Computed values

KAgTlAlS4 (space group I-4) | PET-OMat-S (machine-learned potential) (remark: without LO-TO splitting) | highest phonon wavenumber at q = 0 (without LO–TO splitting) 398 1/cm
CaLa2SiO6 (space group R-3) | DFT (PBEsol) (remark: without LO-TO splitting) | highest phonon wavenumber at q = 0 (without LO–TO splitting) 720 1/cm
SmIr3B (space group Pm-3m) | SevenNet-l3i5 (machine-learned potential) (remark: without LO-TO splitting) | highest phonon wavenumber at q = 0 (without LO–TO splitting) 367 1/cm
YPt2Pb (space group P63/mmc) | PET-OMat-S (machine-learned potential) (remark: without LO-TO splitting) | highest phonon wavenumber at q = 0 (without LO–TO splitting) 141 1/cm
CrReO6 (space group P4/mmm) | CHGNet 0.3.0 (machine-learned potential) (remark: without LO-TO splitting) | highest phonon wavenumber at q = 0 (without LO–TO splitting) 726 1/cm
PdAu2CuIn2 (space group P3m1) | PET-OMat-S (machine-learned potential) (remark: without LO-TO splitting) | highest phonon wavenumber at q = 0 (without LO–TO splitting) 156 1/cm
Rb2Sc2P2S (space group I4/mmm) | PET-MAD-S 1.6 (machine-learned potential) (remark: without LO-TO splitting) | highest phonon wavenumber at q = 0 (without LO–TO splitting) 465 1/cm
Ba2NiAg3Si2 (space group P3m1) | DFT (PBEsol) (remark: without LO-TO splitting) | highest phonon wavenumber at q = 0 (without LO–TO splitting) 288 1/cm